[DFT-r2SCAN] In2Ga2Hf5O16(100) slab in C2/m: surface energy σ = 1.0 J/m^2
[DFT-r2SCAN] Cs2VSe3(110) slab in C2/m (remark: perhaps lowered by a distortion): surface energy σ = 0.2 J/m^2
[DFT-r2SCAN] CaSiN2(101) slab in P2_12_12_1, another cut (remark: may be polar): surface energy σ = 2.0 J/m^2
[r2SCAN+rVV10] hexagonal BaZrSe3(10-10) slab: surface energy σ = 0.3 J/m^2
[r2SCAN+rVV10] Ag2ZnGeTe4(123) slab in I-4 (remark: may be polar): surface energy σ = 0.5 J/m^2
[r2SCAN+U] MnTiO3 in R3c, (10-14) surface: surface energy σ = 1.3 J/m^2
[r2SCAN+rVV10] Bi2CuI7(01-1) slab in P1: surface energy σ = 0.2 J/m^2
[DFT-r2SCAN] ScPtZn in Cmcm, (130) surface: surface energy σ = 1.3 J/m^2
[DFT-r2SCAN] cubic Laves phase GdCo2(311) slab: surface energy σ = 1.4 J/m^2
[DFT-r2SCAN] AlSi7C8(331) slab in F-43m: surface energy σ = 2.9 J/m^2
[DFT-r2SCAN] Pd4CdSi3(010) slab in Pmn2_1: surface energy σ = 1.0 J/m^2
[DFT-r2SCAN] Ba6ThO8 in Fm-3m, (210) surface: surface energy σ = 0.7 J/m^2